Computed values

According to r²SCAN, F segregated at the Σ9 (114)[1-10] symmetric tilt grain boundary in fcc Rh (most stable site, solute coverage of 1 atom per 1.23 nm²) has a shortest F-Rh distance from the solute of 2.15 Å, a Bader charge of the F solute of -0.68 e and a Voronoi volume of the F solute of 13.9 Å³.